compound	space group	case	functional	remark	result
MoP2	C2/m, monoclinic	-	BEEF-vdW	-	volume 14.7 Å³ per atom
ZrSc3Fe2Pd2	I4mm, tetragonal	-	OFR2	-	volume 16.3 Å³ per atom
TiNi	Pnma, orthorhombic	-	vdW-DF-cx	doubtful: the average over energy may be far from the value at the Fermi level itself, and can even change the other way	density of states within about 0.2 eV of the Fermi level 0.972 states/eV per atom
Hf2SnGeO8	Cmm2	-	GGA-PBEsol	-	volume 11.6 Å³ per atom
In2Al2AsSb3	P3m1, trigonal	-	LAK	-	formation energy -0.30 eV per atom
Pd4CuIn3	P4/mmm, tetragonal	-	vdW-DF2	-	volume 19.0 Å³ per atom
Co2PtPdSi2	P4mm, tetragonal	+0.75% [110] uniaxial strain	PET-OMat-S (machine-learned potential)	-	volume 12.9 Å³ per atom
Cd3ZnSe4	R3m, rhombohedral	-	GGA-PBEsol	-	calculated band gap 0.52 eV
MgAg2SnSe4	I-42m	-	SevenNet-l3i5+D3(BJ) (machine-learned potential)	-	bulk modulus 50 GPa
TaNi3Al2	P4/mmm, tetragonal	cell parameters taken from TaIr3Al2	r²SCAN	-	resistivity at 300 K 27.5 μΩ cm
LaCoCd5	P4/mmm, tetragonal	-	GGA-PBEsol	-	transverse speed of sound in a polycrystal 1.484 km/s; elastic Debye temperature 176.4 K
AlIrZn2	I-4m2, tetragonal	-	GGA-PBEsol	without LO-TO splitting	highest zone-center phonon frequency 299 cm⁻¹
Cs2N3I	P4/mbm, tetragonal	cell parameters taken from Rb2N3I	GGA-PBEsol	-	calculated smallest direct gap 3.914 eV
Nb5Ni	Cmmm, orthorhombic	at 10 GPa	r²SCAN	-	density of states within about 0.2 eV of the Fermi level 0.891 states/eV per atom
RbVCl6	F-43m	on the lattice of KVCl6	HSE12	-	calculated band gap 2.39 eV
K2AgSbO4	I-4, tetragonal	-1% (001) biaxial strain	GGA-PBEsol	-	volume 18.0 Å³ per atom
Zn2CdHgS3Se	Pm, monoclinic	+1.2% (001) biaxial strain	HSE	-	calculated smallest direct gap 1.518 eV; energy relative to the unstrained cell 2.106 meV/atom; mean in-plane stress, positive in tension 1.191 GPa
Ga4BSb5	I-4, tetragonal	-	GGA-PBEsol	-	lowest optical phonon at the zone centre (negative if imaginary) 68.77 cm⁻¹; mean lattice thermal conductivity at 300 K 18.95 W/(m K); lattice thermal conductivity across the c axis at 300 K 18.65 W/(m K); lattice thermal conductivity along the c axis at 300 K 19.55 W/(m K); mean lattice thermal conductivity at 300 K with a single isotope of each element 19.21 W/(m K)
Ir6SiGe	I-42m, tetragonal	+1.5% [001] uniaxial strain	HSE	-	volume 13.9 Å³ per atom
Be2Cd2Se3S	Cm, monoclinic	-	WC	-	calculated smallest direct gap 1.352 eV
SrAg5	P6/mmm, hexagonal	+3% (11-20) biaxial strain	GGA-PBEsol	without LO-TO splitting	highest zone-center phonon frequency 200 cm⁻¹
Sn3Si5GeC3	Cm, monoclinic	+3% (001) biaxial strain	HSE	-	energy relative to the unstrained cell 24.92 meV/atom; mean in-plane stress, positive in tension 6.947 GPa
WMoRu2	Pmmm	-	r²SCAN	-	density 13.60 g/cm³; mean distance to the nearest neighbour 2.736 Å; lattice constant a 2.780 Å; lattice constant b 3.806 Å; lattice constant c 5.563 Å; mean distance from the Ru site to its 12 nearest neighbours 2.751 Å
AgMn2InTe4	I-42m	+0.75% biaxial strain in the (001) plane	GGA-PBEsol	-	lowest optical phonon at the zone centre (negative if imaginary) 36.09 cm⁻¹